Simulation summary

According to transition-state theory on ωB97M-V//PBE0-D3(BJ), the gas-phase reaction GaH2F → GaH + HF (remark: not checked against measurements) has a log10 of the high-pressure rate constant in s⁻¹ (200 °C) of -12.0, a log10 of the high-pressure rate constant in s⁻¹ (300 °C) of -7.5 and a log10 of the high-pressure rate constant in s⁻¹ (400 °C) of -4.3.
At the transition-state theory on PBE0-D3(BJ) level, the gas-phase reaction Be(OEt)2 → BeH(OEt) + MeCHO (remark: not checked against measurements; the saddle lies below the separated products) shows a log10 of the high-pressure rate constant in s⁻¹ (200 °C) of -7.5, a log10 of the high-pressure rate constant in s⁻¹ (300 °C) of -3.8 and a log10 of the high-pressure rate constant in s⁻¹ (400 °C) of -1.2.
According to transition-state theory on PBE0-D3(BJ), the gas-phase reaction Sr(OiPr)2 → Sr(OH)(OiPr) + propene (remark: not checked against measurements) has a log10 of the high-pressure rate constant in s⁻¹ (200 °C) of -14.8, a log10 of the high-pressure rate constant in s⁻¹ (300 °C) of -9.9 and a log10 of the high-pressure rate constant in s⁻¹ (400 °C) of -6.4.
According to transition-state theory on ωB97M-V//PBE0-D3(BJ), the gas-phase reaction V(tBu)4 → VH(tBu)3 + Me2C=CH2 (remark: not checked against measurements) has a log10 of the high-pressure rate constant in s⁻¹ (200 °C) of -2.5, a log10 of the high-pressure rate constant in s⁻¹ (300 °C) of 0.1 and a log10 of the high-pressure rate constant in s⁻¹ (400 °C) of 1.9.
At the transition-state theory on ωB97M(2)//PBE0-D3(BJ) level, the gas-phase reaction Sb(NEt2)3 → Sb(NHEt)(NEt2)2 + C2H4 (remark: not checked against measurements) shows a log10 of the high-pressure rate constant in s⁻¹ (200 °C) of -16.0, a log10 of the high-pressure rate constant in s⁻¹ (300 °C) of -10.8 and a log10 of the high-pressure rate constant in s⁻¹ (400 °C) of -7.2.
According to transition-state theory on r2SCAN-D4//PBE0-D3(BJ), the gas-phase reaction BCl2(StBu) → BCl2(SH) + Me2C=CH2 (remark: not checked against measurements) has a log10 of the high-pressure rate constant in s⁻¹ (200 °C) of -6.0, a log10 of the high-pressure rate constant in s⁻¹ (300 °C) of -2.4 and a log10 of the high-pressure rate constant in s⁻¹ (400 °C) of 0.1.
At the transition-state theory on ωB97M-V//PBE0-D3(BJ) level, the gas-phase reaction Zn(vinyl)Cl → ZnHCl + C2H2 (remark: not checked against measurements) shows a log10 of the high-pressure rate constant in s⁻¹ (200 °C) of -15.2, a log10 of the high-pressure rate constant in s⁻¹ (300 °C) of -10.1 and a log10 of the high-pressure rate constant in s⁻¹ (400 °C) of -6.5.
According to transition-state theory on PBE0-D3(BJ), the gas-phase reaction AlH2(NEtMe) → AlH2(NHMe) + C2H4 (remark: not checked against measurements) has a log10 of the high-pressure rate constant in s⁻¹ (200 °C) of -20.5, a log10 of the high-pressure rate constant in s⁻¹ (300 °C) of -14.5 and a log10 of the high-pressure rate constant in s⁻¹ (400 °C) of -10.3.
According to transition-state theory on CCSD(T)//PBE0-D3(BJ), the gas-phase reaction InH2(nPr) → InH + C3H8 (remark: not checked against measurements) has a log10 of the high-pressure rate constant in s⁻¹ (200 °C) of -9.6, a log10 of the high-pressure rate constant in s⁻¹ (300 °C) of -5.6 and a log10 of the high-pressure rate constant in s⁻¹ (400 °C) of -2.9.
According to transition-state theory on CCSD(T)//PBE0-D3(BJ), the gas-phase reaction SiMe3(O2CH) → SiHMe3 + CO2 (remark: not checked against measurements) has a log10 of the high-pressure rate constant in s⁻¹ (200 °C) of -13.9, a log10 of the high-pressure rate constant in s⁻¹ (300 °C) of -9.2 and a log10 of the high-pressure rate constant in s⁻¹ (400 °C) of -5.9.
At the transition-state theory on PBE0-D3(BJ) level, the gas-phase reaction AsH2(NHtBu) → AsH + tBuNH2 (remark: not checked against measurements; the products need a change of spin) shows a log10 of the high-pressure rate constant in s⁻¹ (200 °C) of -6.4, a log10 of the high-pressure rate constant in s⁻¹ (300 °C) of -3.0 and a log10 of the high-pressure rate constant in s⁻¹ (400 °C) of -0.5.
According to transition-state theory on ωB97M(2)//PBE0-D3(BJ), the gas-phase reaction Si(NMe2)3(OiPr) → Si(NMe2)3(OH) + propene (remark: not checked against measurements) has a log10 of the high-pressure rate constant in s⁻¹ (200 °C) of -15.4, a log10 of the high-pressure rate constant in s⁻¹ (300 °C) of -10.3 and a log10 of the high-pressure rate constant in s⁻¹ (400 °C) of -6.7.